| Crystal | Space group | Method | Result | measured |
|---|---|---|---|---|
| Sc2W5B7 | Cmcm | DFT-r2SCAN | ρ 11.88 g/cm³; energy above the convex hull of competing phases 63 meV per atom; cohesive energy (E_coh) 7.06 eV/atom; electronic DOS g(EF) 0.20 per eV per atom | - |
| InN₆Re₃ | No. 182 | DFT-r2SCAN | ρ 10.66 g/cm³; energy above the convex hull of competing phases -89 meV per atom; cohesive energy (E_coh) 5.48 eV/atom | - |
| Mg₁₅O₃₂ScSi₇Y | No. 8 | r2SCAN0 | ρ 3.70 g/cm³; energy above the convex hull of competing phases 84 meV per atom | - |
| C₈Cl₈KSc₈Ta₄ | No. 166 | DFT-r2SCAN | ρ 4.92 g/cm³; energy above the convex hull of competing phases -36 meV per atom; cohesive energy (E_coh) 6.25 eV/atom; electronic DOS g(EF) 0.16 per eV per atom | - |
| Y2TeO6 | P321 | DFT-r2SCAN | ρ 5.42 g/cm³; energy above the convex hull of competing phases 12 meV per atom; cohesive energy (E_coh) 5.84 eV/atom | - |
| KS₉ | No. 5 | r2SCAN+rVV10 | ρ 2.06 g/cm³; energy above the convex hull of competing phases 44 meV per atom; cohesive energy (E_coh) 3.07 eV/atom | - |
| LaNi₂Si₂Ta | No. 164 | DFT-r2SCAN | ρ 8.03 g/cm³; energy above the convex hull of competing phases 39 meV per atom; cohesive energy (E_coh) 5.79 eV/atom; electronic DOS g(EF) 0.68 per eV per atom | - |
| FeMnNi₄Rh₂ | No. 99 | DFT-r2SCAN | ρ 9.55 g/cm³; energy above the convex hull of competing phases 44 meV per atom; cohesive energy (E_coh) 4.81 eV/atom; electronic DOS g(EF) 0.59 per eV per atom | - |
| La₅Mg | No. 123 | DFT-r2SCAN | ρ 5.47 g/cm³; energy above the convex hull of competing phases 0 meV per atom; cohesive energy (E_coh) 3.62 eV/atom; electronic DOS g(EF) 1.18 per eV per atom | - |
| Ba11Ga9C60 | Cm | r2SCAN+rVV10 | ρ 4.37 g/cm³; energy above the convex hull of competing phases 64 meV per atom; cohesive energy (E_coh) 6.57 eV/atom; electronic DOS g(EF) 0.26 per eV per atom | - |
| F₂Mg | No. 164 | r2SCAN+rVV10 | ρ 2.97 g/cm³; cohesive energy (E_coh) 4.93 eV/atom | F2Mg (P42/mnm): cohesive energy = 352 kcal/mol; F2Mg (sellaite, rutile type, P42/mnm): density = 3.177 g/cm³ (291 K, X-ray diffraction) |
| Nb9Sn4C6 | R-3m | DFT-r2SCAN | ρ 8.20 g/cm³; energy above the convex hull of competing phases 56 meV per atom; cohesive energy (E_coh) 6.62 eV/atom; electronic DOS g(EF) 0.47 per eV per atom | - |
| LiSi2BO6 | I-42d | DFT-r2SCAN | ρ 2.70 g/cm³; energy above the convex hull of competing phases 75 meV per atom; cohesive energy (E_coh) 6.19 eV/atom | - |
| CrSbSnV | No. 156 | DFT-r2SCAN | ρ 6.68 g/cm³; energy above the convex hull of competing phases 172 meV per atom; cohesive energy (E_coh) 3.46 eV/atom; electronic DOS g(EF) 0.61 per eV per atom | - |
| N₄Si₂W | No. 194 | DFT-r2SCAN | ρ 6.71 g/cm³; energy above the convex hull of competing phases -74 meV per atom; cohesive energy (E_coh) 6.31 eV/atom | - |
| CdIn₂PdTe₄ | No. 121 | r2SCAN+rVV10 | ρ 6.01 g/cm³; cohesive energy (E_coh) 2.99 eV/atom; electronic DOS g(EF) 0.018 per eV per atom | - |
| Ge₈Hf₇Pt₈Sc | No. 216 | DFT-r2SCAN | ρ 12.31 g/cm³; energy above the convex hull of competing phases 14 meV per atom; cohesive energy (E_coh) 6.28 eV/atom; electronic DOS g(EF) 0.25 per eV per atom | - |
| AgTa3O8 | Ibam | DFT-r2SCAN | ρ 9.70 g/cm³; energy above the convex hull of competing phases 10 meV per atom; cohesive energy (E_coh) 6.85 eV/atom | - |
| Ba₃Nb₃₂O₅₆V | No. 1 | DFT-r2SCAN | ρ 6.25 g/cm³; cohesive energy (E_coh) 6.81 eV/atom | - |
| Au₃InSn | No. 59 | DFT-r2SCAN | ρ 12.88 g/cm³; energy above the convex hull of competing phases 26 meV per atom; cohesive energy (E_coh) 3.33 eV/atom; electronic DOS g(EF) 0.37 per eV per atom | - |
| β-Ag₂MoO₄ | - | DFT-r2SCAN | ρ 6.21 g/cm³; energy above the convex hull of competing phases -25 meV per atom; cohesive energy (E_coh) 4.56 eV/atom | density = 6.18 g/cm³ (cubic, 298 K) |
| MnO₁₆Ti₇ | No. 25 | DFT-r2SCAN | ρ 3.97 g/cm³; energy above the convex hull of competing phases 16 meV per atom; cohesive energy (E_coh) 6.54 eV/atom | - |
| Cl₄₈CuPu₈Rb₇ | No. 143 | r2SCAN+U | ρ 3.36 g/cm³; energy above the convex hull of competing phases 72 meV per atom | - |
| GeSi₇ | No. 121 | DFT-r2SCAN | ρ 2.73 g/cm³; energy above the convex hull of competing phases 3 meV per atom; cohesive energy (E_coh) 4.57 eV/atom | - |
| NiO₃Th | No. 62 | r2SCAN+U | ρ 9.26 g/cm³; energy above the convex hull of competing phases 102 meV per atom | - |
| Fe₄GaSb | No. 189 | DFT-PBEsol | ρ 7.72 g/cm³; energy above the convex hull of competing phases 145 meV per atom; electronic DOS g(EF) 0.87 per eV per atom | - |
| Ca₆Ga₁₈InLa₅O₆S₃₆ | No. 1 | DFT-HSE06 | ρ 3.75 g/cm³ | - |
| Al₃₁CeN₃₂ | No. 215 | DFT-r2SCAN | ρ 3.46 g/cm³; energy above the convex hull of competing phases 76 meV per atom; cohesive energy (E_coh) 5.75 eV/atom | - |
| AlBeC₂Sc | No. 156 | DFT-r2SCAN | ρ 3.37 g/cm³; energy above the convex hull of competing phases -39 meV per atom; cohesive energy (E_coh) 5.87 eV/atom | - |
| BaCu₁₁ | No. 141 | DFT-r2SCAN | ρ 8.16 g/cm³; energy above the convex hull of competing phases 52 meV per atom; cohesive energy (E_coh) 3.70 eV/atom; electronic DOS g(EF) 0.38 per eV per atom | - |
| AgNa₂Te₆Y₃ | No. 12 | r2SCAN+rVV10 | ρ 5.43 g/cm³; energy above the convex hull of competing phases 28 meV per atom; cohesive energy (E_coh) 4.18 eV/atom | - |
| LiNa₃O₇P₂ | No. 20 | r2SCAN+rVV10 | ρ 2.78 g/cm³; energy above the convex hull of competing phases -8 meV per atom; cohesive energy (E_coh) 4.95 eV/atom | - |